Simulation summary

- (20$\bar{2}$3) hexagonal Al1 Bi2 Rh3 surface in P6$_3$/mcm: r2SCAN vacuum work function 4.21 eV
- Nb7Bi in Pm-3, (211) surface: r2SCAN vacuum work function 3.78 eV
- Sr2ZnF2 in I4/mmm, (105) surface: r2SCAN vacuum work function 2.92 eV
- (100) C15 Laves phase BaPd$_2$ surface: r2SCAN vacuum work function 2.73 eV
- (0001) rhombohedral C1 In2 Nb2 S2 surface in R$\bar{3}$m: r²SCAN+rVV10 vacuum work function 3.56 eV
- (110) orthorhombic Ru3 Sc1 Ti2 surface in Cmmm: r2SCAN vacuum work function 3.21 eV
- (2$\bar{1}$$\bar{1}$3) rhombohedral Nb8 Zr1 surface in R$\bar{3}$: r2SCAN vacuum work function 4.48 eV
- (01$\bar{1}$2) rhombohedral C5 Ta9 surface in R$\bar{3}$m: PBEsol vacuum work function 3.78 eV
- corundum-type V2O3 in R-3c, (0001) surface: r2SCAN vacuum work function 3.39 eV [lab value: V2O3 (R-3c): work function 4.9 eV (photoemission spectroscopy)]
- BaPd5 in P6/mmm, (11-21) surface: r2SCAN vacuum work function 3.92 eV
- (101) orthorhombic Cu2 Li1 Sn1 surface in Pmmn: r2SCAN vacuum work function 3.42 eV
- ScMoN2 in P63/mmc, (10-11) surface: r2SCAN vacuum work function 2.36 eV